Calculated properties

Compound  Space group  Method  Volume [Å³ per atom]
CsYP₂Se₅S₂  #5  r2SCAN+rVV10  29.7
Ba₃GeN  #12  r2SCAN+rVV10  32.9
NbGe  #63  r²SCAN  17.3
AgCuOsCl₆  #163  r²SCAN  21.7
NaIrTl₂H₆  #164  r²SCAN  14.6
KSrGeCl₅  #15  r2SCAN+rVV10  30.9
CaAuAl  #189  r²SCAN  21.3
L10 NiCu  -  r²SCAN  10.9
Ta₆C₅  #151  r²SCAN  12.0
CsK2CoO2  I4/mmm  r²SCAN  22.5
In2Sn3Cl8  C2/m  r2SCAN+rVV10  31.1
K4Tl3MnO8  C2/m  r²SCAN  15.0